DFT results

compound  symmetry  theory  result
K2CoSe2  Ibam  r2SCAN+rVV10 shifted to the HSE06 gap  n(0) 1.98; ion-clamped dielectric constant 3.92; index of refraction at 589 nm 2.06; optical birefringence (λ → ∞) 0.155; Δn(589 nm) 0.201; Abbe number V_d 15
C18H13BrO2S  P21  r2SCAN+rVV10  effective electron mass in the a direction 13 m_e